Calculated properties

When the gas-phase DEA reaction HfBr4 + e⁻ → HfBr3⁻ + Br is calculated with ωB97M-V//ωB97X-D3(BJ) (remark: not checked against measurements), the thermochemical threshold E_th(0 K) is 3.05 eV.
We ran PBE0-D3(BJ)//ωB97X-D3(BJ) on the gas-phase DEA reaction TeOCl + e⁻ → TeCl⁻ + O (remark: not checked against measurements) and found that its thermochemical threshold E_th(0 K) is 1.30 eV.